Calculated properties

compound & space group & system & theory & result \\
\hline
Ta$_9$VGe$_6$ & #38 & neutral vacant tantalum site (next to 6 Ge, 7 Ta and 1 V), simulation box of 32 atoms & r2SCAN+SOC & near-Fermi-level density of states (DOS, window half-width ≈ 0.4 eV) 0.480 states/eV per atom \\
4Hc-TaSe$_2$ & #186 & cadmium incorporated on the tantalum sublattice (site 1 of 2), on 1 of 12 sublattice sites & BEEF-vdW & near-Fermi-level density of states (DOS, window half-width ≈ 0.4 eV) 0.636 states/eV per atom \\
Ag2Al & P-62m & - & HSE06 & near-Fermi-level density of states (DOS, window half-width ≈ 0.4 eV) 0.234 states/eV per atom \\
FeCo$_3$Pt$_4$ & #139 & neutral vacant platinum site, simulation box of 32 atoms & r2SCAN & near-Fermi-level density of states (DOS, window half-width ≈ 0.4 eV) 0.650 states/eV per atom; DOS spin polarization near E$_F$ -55.36 %; total spin moment per cell 44.22 μB; maximum local spin moment 3.419 μB \\